Computed values

* RbLiPu2S4 [Cmcm]: r²SCAN per-atom electron population of the occupied Rb(4p) states 6.0, barycentre of the filled part of the Rb 4p band referenced to the valence band edge Ev -11.31 eV, per-atom electron population of the occupied Pu(6d) states 2.0, per-atom electron population of the occupied Pu(5f) states 5.3, barycentre of the filled part of the Pu 5f band referenced to the valence band edge Ev -1.03 eV, per-atom electron population of the occupied S(3p) states 4.7
* Bi4Sb3Te [Pm]: r²SCAN+rVV10 per-atom electron population of the occupied Sb(5p) states 3.4, mean energy of the filled antimony 5p states measured from the Fermi level -2.93 eV, per-atom electron population of the occupied Te(5s) states 1.9, mean energy of the filled tellurium 5s states measured from the Fermi level -11.67 eV, per-atom electron population of the occupied Te(5p) states 4.2, mean energy of the filled tellurium 5p states measured from the Fermi level -3.30 eV
* KNpO2(NO3)3 [C2/c]: r²SCAN+U per-atom electron population of the occupied K(3p) states 6.0, barycentre of the filled part of the K 3p band referenced to the valence band edge Ev -11.01 eV, per-atom electron population of the occupied Np(6d) states 1.6, barycentre of the filled part of the Np 6d band referenced to the valence band edge Ev -3.82 eV, per-atom electron population of the occupied Np(5f) states 3.7, barycentre of the filled part of the Np 5f band referenced to the valence band edge Ev -1.51 eV
* Ta2WGa2 [P4/mbm]: r²SCAN per-atom electron population of the occupied Ga(4p) states 2.4, mean energy of the filled gallium 4p states measured from the Fermi level -3.94 eV
* hexagonal RaAs [P-62m, No. 189]: r²SCAN+rVV10 per-atom electron population of the occupied As(4s) states 1.8, barycentre of the filled part of the As 4s band referenced to the valence band edge Ev -9.59 eV, per-atom electron population of the occupied As(4p) states 4.5, barycentre of the filled part of the As 4p band referenced to the valence band edge Ev -1.52 eV
* orthorhombic SnScCuSeS2 [Cmcm, No. 63]: r²SCAN per-atom electron population of the occupied Cu(3d) states 9.7, barycentre of the filled part of the Cu 3d band referenced to the valence band edge Ev -2.49 eV, per-atom electron population of the occupied Sc(3d) states 1.7, per-atom electron population of the occupied Sn(5s) states 1.9, barycentre of the filled part of the Sn 5s band referenced to the valence band edge Ev -5.97 eV, per-atom electron population of the occupied Sn(5p) states 1.5
* orthorhombic MgLa2H8 [Immm, No. 71]: r²SCAN per-atom electron population of the occupied La(5d) states 2.0, barycentre of the filled part of the La 5d band referenced to the valence band edge Ev -2.84 eV, per-atom electron population of the occupied La(4f) states 0.2, barycentre of the filled part of the La 4f band referenced to the valence band edge Ev -1.59 eV, per-atom electron population of the occupied H(1s) states 1.2, barycentre of the filled part of the H 1s band referenced to the valence band edge Ev -2.68 eV
* rhombohedral Ga2Th2Te [R-3m, No. 166]: r²SCAN+rVV10 per-atom electron population of the occupied Ga(4p) states 2.2, mean energy of the filled gallium 4p states measured from the Fermi level -3.21 eV, per-atom electron population of the occupied Te(5s) states 1.6, mean energy of the filled tellurium 5s states measured from the Fermi level -12.42 eV, per-atom electron population of the occupied Te(5p) states 4.2, mean energy of the filled tellurium 5p states measured from the Fermi level -4.22 eV
* triclinic C6H7CdI2NO [P-1, No. 2]: r²SCAN+rVV10 per-atom electron population of the occupied N(2p) states 2.2, barycentre of the filled part of the N 2p band referenced to the valence band edge Ev -6.68 eV, per-atom electron population of the occupied H(1s) states 0.6, barycentre of the filled part of the H 1s band referenced to the valence band edge Ev -5.61 eV, per-atom electron population of the occupied Cd(4d) states 10, barycentre of the filled part of the Cd 4d band referenced to the valence band edge Ev -7.40 eV
* tetragonal CuMn2CrN [P-4m2, No. 115]: r²SCAN per-atom electron population of the occupied Cr(3d) states 5.0, mean energy of the filled chromium 3d states measured from the Fermi level -2.37 eV, per-atom electron population of the occupied Mn(3d) states 5.5, mean energy of the filled manganese 3d states measured from the Fermi level -3.29 eV, per-atom electron population of the occupied Cu(3d) states 9.7, mean energy of the filled copper 3d states measured from the Fermi level -3.19 eV
* orthorhombic Fe2RbS3 [Cmcm, No. 63]: r²SCAN per-atom electron population of the occupied Rb(4p) states 6.0, barycentre of the filled part of the Rb 4p band referenced to the valence band edge Ev -10.60 eV, per-atom electron population of the occupied Fe(3d) states 6.4, barycentre of the filled part of the Fe 3d band referenced to the valence band edge Ev -3.12 eV, per-atom electron population of the occupied S(3p) states 4.8, barycentre of the filled part of the S 3p band referenced to the valence band edge Ev -2.88 eV
* orthorhombic InRu5Y6 [Cmmm, No. 65]: r²SCAN per-atom electron population of the occupied Y(4d) states 2.0, mean energy of the filled yttrium 4d states measured from the Fermi level -1.86 eV, per-atom electron population of the occupied Ru(4d) states 7.5, mean energy of the filled ruthenium 4d states measured from the Fermi level -1.52 eV, per-atom electron population of the occupied In(5s) states 1.1, mean energy of the filled indium 5s states measured from the Fermi level -6.06 eV
* tetragonal Sn4InPt3Ba2 [P-4m2, No. 115]: r²SCAN per-atom electron population of the occupied In(5p) states 2.2, mean energy of the filled indium 5p states measured from the Fermi level -3.73 eV, per-atom electron population of the occupied Sn(5s) states 1.5, mean energy of the filled tin 5s states measured from the Fermi level -7.51 eV, per-atom electron population of the occupied Sn(5p) states 2.9, mean energy of the filled tin 5p states measured from the Fermi level -2.97 eV
* orthorhombic V4AcGd3O16 [C222, No. 21]: r²SCAN per-atom electron population of the occupied Gd(5d) states 1.1, barycentre of the filled part of the Gd 5d band referenced to the valence band edge Ev -2.44 eV, per-atom electron population of the occupied Gd(4f) states 7.1, barycentre of the filled part of the Gd 4f band referenced to the valence band edge Ev -2.06 eV, per-atom electron population of the occupied Ac(6d) states 1.0, barycentre of the filled part of the Ac 6d band referenced to the valence band edge Ev -2.41 eV
* orthorhombic Sr6PtC2N7 [P2_12_12, No. 18]: r²SCAN per-atom electron population of the occupied Pt(5d) states 8.7, barycentre of the filled part of the Pt 5d band referenced to the valence band edge Ev -3.23 eV, per-atom electron population of the occupied C(2p) states 2.0, barycentre of the filled part of the C 2p band referenced to the valence band edge Ev -7.30 eV, per-atom electron population of the occupied N(2p) states 4.3, barycentre of the filled part of the N 2p band referenced to the valence band edge Ev -3.76 eV
* tetragonal ZnRhSr [P4/nmm, No. 129]: r²SCAN per-atom electron population of the occupied Rh(4d) states 8.9, mean energy of the filled rhodium 4d states measured from the Fermi level -1.98 eV, per-atom electron population of the occupied Zn(3d) states 10, mean energy of the filled zinc 3d states measured from the Fermi level -6.99 eV
* monoclinic Mo2TiBa3O9 [C2, No. 5]: r²SCAN+U per-atom electron population of the occupied O(2p) states 5.1, barycentre of the filled part of the O 2p band referenced to the valence band edge Ev -3.71 eV
* orthorhombic SnInLa2 [Amm2, No. 38]: r²SCAN per-atom electron population of the occupied La(5d) states 2.1, mean energy of the filled lanthanum 5d states measured from the Fermi level -1.51 eV, per-atom electron population of the occupied La(4f) states 0.1, mean energy of the filled lanthanum 4f states measured from the Fermi level -1.20 eV, per-atom electron population of the occupied In(5s) states 1.2, mean energy of the filled indium 5s states measured from the Fermi level -5.34 eV
* La3Ni4Sn4 [Immm]: r²SCAN per-atom electron population of the occupied Sn(5s) states 1.4, mean energy of the filled tin 5s states measured from the Fermi level -7.59 eV, per-atom electron population of the occupied Sn(5p) states 3.0, mean energy of the filled tin 5p states measured from the Fermi level -2.42 eV
* C9H11NO4S [P21]: r²SCAN+rVV10 per-atom electron population of the occupied C(2p) states 2.8, barycentre of the filled part of the C 2p band referenced to the valence band edge Ev -4.32 eV, per-atom electron population of the occupied H(1s) states 0.7, barycentre of the filled part of the H 1s band referenced to the valence band edge Ev -5.22 eV, per-atom electron population of the occupied O(2p) states 4.6, barycentre of the filled part of the O 2p band referenced to the valence band edge Ev -3.15 eV
* hexagonal cobaltous sulfide [P6_3/m, No. 176]: r²SCAN per-atom electron population of the occupied Co(3d) states 7.7, mean energy of the filled cobalt 3d states measured from the Fermi level -2.44 eV, per-atom electron population of the occupied S(3p) states 4.6, mean energy of the filled sulfur 3p states measured from the Fermi level -4.68 eV
* monoclinic ordered BaIn1.5Ga0.5 [Cm, No. 8]: r²SCAN per-atom electron population of the occupied Ba(5p) states 5.9, mean energy of the filled barium 5p states measured from the Fermi level -14.26 eV, per-atom electron population of the occupied In(5s) states 1.2, mean energy of the filled indium 5s states measured from the Fermi level -5.70 eV, per-atom electron population of the occupied In(5p) states 2.5, mean energy of the filled indium 5p states measured from the Fermi level -2.41 eV
* Li2La2O2TeSe [P4mm]: r²SCAN per-atom electron population of the occupied Te(5s) states 1.7, barycentre of the filled part of the Te 5s band referenced to the valence band edge Ev -9.90 eV, per-atom electron population of the occupied Te(5p) states 5.0, barycentre of the filled part of the Te 5p band referenced to the valence band edge Ev -1.39 eV, per-atom electron population of the occupied Se(4p) states 5.1, barycentre of the filled part of the Se 4p band referenced to the valence band edge Ev -1.77 eV
* orthorhombic In4AuPdNa2 [Amm2, No. 38]: r²SCAN per-atom electron population of the occupied In(5p) states 2.2, mean energy of the filled indium 5p states measured from the Fermi level -2.79 eV